First-principles data

Crystal & Space group & Case & Method & Remark & Result \\
\hline
antiparallel bilayer of SnS2 on H-MoTe2 in AbA CbA stacking & - & sites lettered from the bottom, anions in capitals, strained to a common lattice & r2SCAN+rVV10 & not checked against measurements & relative energy with respect to AbA BaC stacking 10.42 meV per unit cell; vertical separation between the closest atomic planes of neighboring layers 3.311 Å; electrostatic potential step Δφ across the slab (vacuum above minus below) -102.9 mV; rigid-layer shear mode frequency 15.8 cm-1; interlayer breathing mode frequency in the rigid-layer approximation 27.1 cm-1; bottom-to-top interlayer electron transfer Δn 4.28 ×10¹² cm⁻² \\
1H-MoSe2 monolayer, free-standing, with one top-side Se point vacancy and one Zn atom & - & where it lands from below & r2SCAN+rVV10 & - & QB(Zn) 0.08 e; Hirshfeld moment on Zn 0.00 μ_B; total magnetic moment 0 μ_B; closest Zn–Se distance 3.28 Å \\
amorphous In-Ga-Zn oxide (In:Ga:Zn = 1:1:2) & - & O atom (bonded to 1 In, 1 Ga and 1 Zn; 2.79 Å from the defect) at an O vacancy holding one H (charge +1; as H on metal; the missing O was bonded to 1 In and 2 Zn; nearest metals Zn at 1.8 Å, In at 2.0 Å, Zn at 2.8 Å, Zn at 2.9 Å and Zn at 3.0 Å) & LAK on r2SCAN geometries & such values missed their lab check; a learned potential made the glass & ¹⁷O quadrupole coupling constant (C_Q) 5.94 MHz \\
OH adsorbed on fluorinated anatase TiO2(101), with 5.2 terminal F and 5.2 bridging F per nm² & - & coverage 0.86 per nm², intact & rev-vdW-DF2//r2SCAN+rVV10 & not checked against measurements & Ead (negative values indicate attraction to the surface) -0.36 eV \\
monoclinic HfO2(010) between TiN(001) electrodes with 3.7 more O per nm² & - & O atom (bonded to 3 Hf at 2.00 to 2.08 Å; 3.1 Å from the defect's centre; 4.4 Å into the monoclinic HfO2(010) from the electrode's outer plane) at interstitial O (1.7 Å into the monoclinic HfO2(010) from the electrode's outer plane) in a stack & LAK ΔSCF on r2SCAN geometries & atoms' shifts narrowly missed their lab check; one small model of the interface; includes a wider rearrangement of the stack; the shift's zero is unsure by a few tenths of an eV & O 1s binding energy minus its mean over atoms 3 to 5.5 Å from the metal in monoclinic HfO2(010) without the defect -0.15 eV \\
vapor-phase conversion of RuCl2(CO)3 and Si2H6 into RuHCl(CO)3 and SiH3SiH2Cl by exchange of ligands & - & - & ωB97M-V//ωB97X-D3(BJ) & not checked against measurements & enthalpy of reaction at 298 K -76.4 kJ/mol; ΔG of reaction at 100 °C and 1 bar -84.3 kJ/mol; ΔG of reaction at 200 °C and 1 bar -86.3 kJ/mol; ΔG of reaction at 300 °C and 1 bar -88.2 kJ/mol; ΔG of reaction at 400 °C and 1 bar -90.1 kJ/mol \\
GaNb4S8 & F-43m & r2SCAN structure & DFT (r2SCAN) & - & Fermi velocity averaged over the Fermi surface 1.69 ×10⁵ m/s \\
NH2 adsorbed on the clean AlN(10-10) surface & - & coverage 1.08 per nm², intact & HSE06-D3//r2SCAN+rVV10 & not checked against measurements & Ead (negative values indicate attraction to the surface) -2.66 eV \\
amorphous HfO2 with 6.7 OH per nm² & - & reaction RuCp2 → Ru(C5H5)* + C5H5* (RuCp2 = bis(cyclopentadienyl)ruthenium), 1.19 nm² cell, gas at 10 Pa & transition-state theory on r2SCAN+rVV10 & this method missed its lab check on sticking probabilities; a higher saddle may lie on the way; a lower path may exist; crowded by its periodic images; one patch of a glass that a learned potential made; the saddle covers only part of the step; the saddle may be that of another motion; with estimated vibrations & lg(A/s⁻¹) for the forward reaction of the adsorbed reactant, T = 250 °C 11.8; log10 k_fwd (k_fwd in s⁻¹, adsorbed reactant) at 250 °C -14.2 \\
an isolated pair of neutral La and Hf atoms & - & lowest electronic state found, relative to the separate atoms & scalar-relativistic MP2 & not checked against measurements & energy relative to the separated atoms at R = 0.4 Å 8580.7 eV; energy relative to the separated atoms at R = 0.7 Å 1308.9 eV; energy relative to the separated atoms at R = 0.8 Å 771.8 eV; energy relative to the separated atoms at R = 0.9 Å 474.5 eV; energy relative to the separated atoms at R = 1 Å 299.4 eV \\
isolated neutral Sr–Tl atom pair & - & lowest electronic state found, classical scattering by the repulsive part of the potential, by centre-of-mass energy & scalar-relativistic CCSD(T) & not checked against measurements & σm at 100 eV 5.67 Å²; σm at 300 eV 3.55 Å²; σm at 1000 eV 2.02 Å²; σm at 3000 eV 1.11 Å² \\
Mg_Ga+H near the a-SiO2/a-InGaZnO4 interface (model 2) & - & 3.9 Å into the amorphous InGaZnO4 from interface 1 & DFT (r2SCAN) & one site in one model; this method missed its lab check & equilibrium O-H bond length, charge state 0 0.974 Å; harmonic O-H stretch wavenumber, charge state 0 3603 cm-1; fundamental O-H stretch frequency (anharmonic), charge state 0 3410 cm-1; O-D stretch frequency in the harmonic approximation, charge state 0 2623 cm-1; anharmonic ν(O-D), q = 0 2520 cm-1 \\